Computed values

- cubic gallium(III) arsenide, O-As pair (O_As–As_Ga), charge +1, atom: As with 3 As at 2.48 Å and 1 O at 3.11 Å, part of the defect: r²SCAN Bader charge of As (ground state) 0.10 e, change in the Bader charge of As (from the perfect crystal) 0.77 e
- CuAu-type InGaAs₂, H-H pair (Hᵢ–Hᵢ), (001) layers occupied alternately by In and Ga (in practice a mostly random solid solution), charge q = 0: r²SCAN Bader charge of As (mean over 4 atoms 2.7 Å from the defect's centre) -0.67 e, Bader charge of In (mean over 2 atoms 2.9 Å from the defect's centre) 0.71 e, Bader charge of In (mean over 2 atoms 3.0 Å from the defect's centre) 0.71 e, Bader charge of Ga (mean over 2 atoms 3.0 Å from the defect's centre) 0.68 e, Bader charge of As (mean over 4 atoms 4.8 Å from the defect's centre) -0.69 e, Bader charge of Ga (mean over 4 atoms 5.1 Å from the defect's centre) 0.68 e